DFT results

Task: estimate the r2SCAN+rVV10 result for bare tetragonal SrTiO₃(001), SrO-ended, after 5.0 O per nm² were each replaced by 2 F (cell area 1.21 nm²) (remark: a rebuilt layer, which a real surface needn't reach).
Answer: average Bader charge, before surface modification, on surface Ti atoms that receive 1 added F 2.32 e, post-modification mean Bader charge of surface Ti bound to 1 added F 2.32 e, ⟨d(Ti–O)⟩ of the intact back bonds before modification for surface Ti bonded to 1 of the added F atoms 1.957 Å and mean bond distance from surface Ti carrying 1 added F to its back-bonded O neighbours, intact bonds, after modification 1.929 Å

Task: estimate the r2SCAN+rVV10 result for the surface formed by adsorbing HBr on bare GaAs(110) at an areal density of 6.7 nm⁻² (cell area 1.35 nm²) (remark: a rebuilt layer, which a real surface needn't reach).
Answer: mean Bader charge before the modification, lifted surface As bonded to 2 H of the added atoms -0.63 e, mean Bader charge after the modification, lifted surface As bonded to 2 H of the added atoms 0.23 e, average length of the intact As–Ga back bonds before surface modification (lifted surface As bonded to 2 added H) 2.417 Å and mean interatomic distance r(As–Ga) in the modified structure for intact back bonds of outward-displaced surface As coordinated by 2 added H 2.447 Å

Task: estimate the r2SCAN+rVV10 result for reconstructed amorphous Si₃N₄ containing F and NH, after substituting 3 F for each of 3.4 N per nm² (cell area 1.16 nm²) (remark: a rebuilt layer, which a real surface needn't reach; one patch of a glass that a learned potential made).
Answer: mean Bader charge before the modification, lifted surface Si bonded to 2 F of the added atoms 3.23 e, mean Bader charge after the modification, lifted surface Si bonded to 2 F of the added atoms 3.34 e, average length of the intact Si–N back bonds before surface modification (lifted surface Si bonded to 2 added F) 1.720 Å and mean interatomic distance r(Si–N) in the modified structure for intact back bonds of outward-displaced surface Si coordinated by 2 added F 1.715 Å